First-principles data

Q: What does r2SCAN ΔSCF on r2SCAN+rVV10 geometries give for a surface Cu atom (bonded to 9 Cu, and to C of the adsorbate; level with the adsorbate-free surface's top heavy atom) beside intact adsorbed HCHO on adsorbate-free Cu(111) (adsorbate coverage of 1.14 per nm²)?
A: The Cu 2p3/2 binding energy (referenced to the Fermi level, calibrated to one measured line) is 932.95 eV, the binding energy offset of the copper 2p3/2 photoemission peak from the substrate's own peak is 0.15 eV, the Cu 2p3/2 initial-state shift vs. the substrate line is 0.33 eV and the final-state (screening) contribution to the Cu 2p3/2 binding energy shift from the substrate line is -0.18 eV.